Simulation summary

Compound, Space group, System, Theory, Computed VBM–CBM gap [eV]
BaPbTi2O6, I4mm, "ε_biax = +2% in the (110) plane, all other strains zero", DFT-PBE, 2.15
Pb3ZnSeTe3, R3m, -, DFT-PBE, 0.63
ordered BeI1.25Br0.75, P1, -, HSE06@PBE, 5.32
Mg2GeSiN4, Pc, +1.5% shear strain between [100] and [010], HSEsol, 4.86
ZrSnS4, P3m1, applied [1-100]–[0001] shear of +3%, HSE06@PBE, 1.83
Zr3TiO8, Amm2, -, DFT-HSE06, 4.33
CdBe3SSe3, R3m, -, GW (G0W0 from PBEsol), 3.57
Ga2NP, P3m1, -0.5% biaxial strain in the (0001) plane, DFT-r2SCAN, 0.00